- C6H10Cl2N2 [P-1]: r2SCAN+rVV10 mean electron mass 5.40 m_e
- Rb2TeSe2 [Imm2]: r2SCAN+rVV10 mean electron mass 0.31 m_e
- CsBeI3 [C2/m]: r2SCAN+rVV10 mean electron mass 1.20 m_e
- CsInIBr [Pm]: r2SCAN+rVV10 mean electron mass 0.64 m_e
- BaGeO2S [Cmcm]: r2SCAN mean electron mass 0.48 m_e
- C6H10BF4N3O2 [P2_1]: r2SCAN+rVV10 mean electron mass 19.00 m_e
- Na5OsO4N [Cmcm]: r2SCAN mean electron mass 2.40 m_e
- C7H5N5 [P2_1/m]: r2SCAN+rVV10 mean electron mass 6.80 m_e
- LiTl3F4 [Pmn21]: r2SCAN mean electron mass 0.72 m_e
- K2Ti(IO3)6 [R-3]: r2SCAN mean electron mass 3.70 m_e
- Gd2Mn3Sb4S12 [P-1]: r2SCAN mean electron mass 0.69 m_e
- NaPdF3 [P2_1/m]: r2SCAN mean electron mass 3.50 m_e
- Na3H2At [I4/mmm]: r2SCAN mean electron mass 0.46 m_e
- EuMoO4F [P2_1/c]: r2SCAN mean electron mass 46.00 m_e
- KNaCe2Br8 [P2/m]: r2SCAN+U mean electron mass 42.00 m_e
- Cs2Ag2MnBr6 [R-3m]: r2SCAN+U+rVV10 mean electron mass 0.29 m_e
- dysprosium manganite [P6_3cm]: r2SCAN+U mean electron mass 1.00 m_e
- C12H12CoS [C2]: r2SCAN+rVV10 mean electron mass 6.40 m_e
- MgCd2Cl6 [C2/m]: r2SCAN+rVV10 mean electron mass 0.44 m_e
- SmErNCl3 [C2/m]: r2SCAN+rVV10 mean electron mass 1.60 m_e
- ScTaPt2Sn2 [Pmn2_1]: r2SCAN mean electron mass 0.95 m_e
- CaIr2As2 [P3_221]: r2SCAN mean electron mass 0.76 m_e
- Li2BaMnV2O8 [P-3]: r2SCAN+U mean electron mass 9.60 m_e
- Rb4K2SbAs [P-6m2]: r2SCAN+rVV10 mean electron mass 0.17 m_e
- SrPd4O8 [R-3m]: r2SCAN mean electron mass 5.40 m_e
- SrMgSn2Cl8 [P2/m]: r2SCAN+rVV10 mean electron mass 0.81 m_e
- CuInAt4 [I-4]: r2SCAN+rVV10 mean electron mass 0.21 m_e
- CaRh3O6 [P2_1/m]: r2SCAN mean electron mass 15.00 m_e
- La2CrSbO7 [Imma]: r2SCAN+U mean electron mass 0.84 m_e
- CsKCaH4 [I4mm]: r2SCAN mean electron mass 0.85 m_e
- GaCrVO6 [P4_2nm]: r2SCAN+U mean electron mass 4.20 m_e
- Cu2PuCl8 [P-1]: r2SCAN+rVV10 mean electron mass 13.00 m_e